- Co₈MoNb₂Cu [P4̄m2, #115], lattice fixed to that of TiNb₂MoCo₈: rev-vdW-DF2 DOS within ~0.4 eV of EF 1.522 states/eV per atom, degree of spin polarisation around EF -24.76 %, maximum atom-resolved spin moment 0.820 Bohr magnetons
- CoTi₇Si₈ [Pm, #6]: DFT-PBEsol DOS within ~0.4 eV of EF 0.580 states/eV per atom
- Sn₃TiSe₈ [P2/m, #10], (100)-plane biaxial strain: +2.25%, cell clamped out of plane: vdW-DF2 (remark: doubtful: it relaxed to a cell whose proportions differ from the given one's by over 8%) DOS within ~0.4 eV of EF 0.686 states/eV per atom, strain energy 7.872 meV per atom, mean in-plane stress (negative in compression) 1.844 GPa
- Zn₃CuSbO₆ [R3̄c, #167]: DFT-PBE (remark: doubtful) DOS within ~0.4 eV of EF 0.115 states/eV per atom
- Sn₂TiZrS₈ [P2/m, #10], +0.8% (001) biaxial strain: DFT (LDA) DOS within ~0.4 eV of EF 0.207 states/eV per atom
- RuCoNi2Si8 [Cmmm], at 12 GPa: DFT-PBE DOS within ~0.4 eV of EF 0.246 states/eV per atom
- Co4NiSi10 [R-3m], +1.6% biaxial strain in the (10-10) plane: DFT-r2SCAN DOS within ~0.4 eV of EF 0.269 states/eV per atom, strain energy 6.280 meV per atom, mean in-plane stress (negative in compression) 4.887 GPa
- Co₃Mn₃C₈ [R3̄m, #166]: DFT-PBE DOS within ~0.4 eV of EF 0.770 states/eV per atom
- Al₈NiCuMo₂ [P4/mmm, #123]: DFT-PBE DOS within ~0.4 eV of EF 0.195 states/eV per atom
- Co₂Ti₂GeSi [P6̄, #174], -1.5% uniaxial strain parallel to [0001]: DFT-r2SCAN DOS within ~0.4 eV of EF 0.704 states/eV per atom, strain energy 2.153 meV per atom, uniaxial normal stress (compression negative) -3.164 GPa
- Hf2TiN3 [C2/m], C2/m order: rVV10 DOS within ~0.4 eV of EF 0.372 states/eV per atom
- Al₆N₅P [P3m1, #156], lattice fixed to that of Ga₆N₅P: DFT-PBEsol DOS within ~0.4 eV of EF 0.085 states/eV per atom
- PdPtCo₂ [Cmmm, #65], FM: DFT-PBEsol DOS within ~0.4 eV of EF 1.224 states/eV per atom, degree of spin polarisation around EF -69.29 %, maximum atom-resolved spin moment 2.003 Bohr magnetons
- RuCo₂O₄ [Imma, #74]: DFT-PBEsol DOS within ~0.4 eV of EF 0.678 states/eV per atom, degree of spin polarisation around EF -25.06 %, maximum atom-resolved spin moment 2.289 Bohr magnetons
- W₂Nb₅TiC₄ [Pm, #6], +1.6% uniaxial strain parallel to [001]: DFT-PBE DOS within ~0.4 eV of EF 0.432 states/eV per atom
- Al₄Co₆TaHf [Pmm2, #25]: rev-vdW-DF2 DOS within ~0.4 eV of EF 0.581 states/eV per atom, degree of spin polarisation around EF 14.74 %, maximum atom-resolved spin moment 0.532 Bohr magnetons